DFT results

A neutral Re vacancy (site 2 of 2) in Re3Ir (I4/mmm) (32-atom cell) was studied in PBEsol, where its density of states N(E) averaged over approximately E_F ± 0.4 eV equals 0.796 states/eV per atom.